{"compound": "sodium iron phosphate (NaFePO₄)", "space_group": "P2₁/c", "method": "r2SCAN+U", "lowest optical vibration [cm⁻¹]": 53}
{"compound": "LiAlF4", "space_group": "P21/c", "method": "r2SCAN+rVV10", "lowest optical vibration [cm⁻¹]": 87, "highest vibration at Γ, with the longitudinal shift [cm⁻¹]": 823, "total width of the hyperbolic ranges [cm⁻¹]": 459, "lowest polar vibration [cm⁻¹]": 250}
{"compound": "SrTh₂B₂O₈", "space_group": "R3̄m", "method": "r2SCAN+rVV10", "lowest optical vibration [cm⁻¹]": 51, "highest vibration at Γ, with the longitudinal shift [cm⁻¹]": 1047, "total width of the hyperbolic ranges [cm⁻¹]": 379, "lowest polar vibration [cm⁻¹]": 122}
{"compound": "K3HoV2O8", "space_group": "P-3m1", "method": "r²SCAN", "lowest optical vibration [cm⁻¹]": 30, "width of negative permittivity between 770 and 1250 cm⁻¹ [cm⁻¹]": 46}